| Compound | Space group | System | Functional | Remark | Result |
|---|---|---|---|---|---|
| Mg₈LaPr₃ | No. 115 | - | PET-OMat-S (machine-learned potential) | - | compression modulus 36 GPa |
| MnCoSb₆ | No. 12 | neutral Co_Mn, 32-atom cell, from the pure elements | DFT (PBEsol) | - | E_form -0.95 eV |
| TiSi₃C₄ | No. 160 | neutral V_C (site 1 of 4), 32-atom cell, from the pure elements | PET-OMat-S (machine-learned potential) | - | E_form 1.61 eV |
| AuCuAl₄(110) surface | No. 67 | 8.8 Å film | DFT (PBEsol) | - | surface energy γ 1.04 J m⁻² |
| FeMoSi₂(100) surface | No. 4 | 9.3 Å film | PET-OMat-S (machine-learned potential) | - | surface energy γ 2.58 J m⁻² |
| CoIr | No. 123 | - | PET-OMat-S (machine-learned potential) | - | atomic volume 12.6 Å³/atom |
| MoSi2-type Au₂Al(001) surface | - | 13.1 Å film | DFT (PBEsol) | - | surface energy γ 1.48 J m⁻² |
| Ti4AlCN2 | P3m1 | - | AM05 | doubtful: it includes the strain energy of another functional's geometry | enthalpy of formation -1.44 eV atom⁻¹ |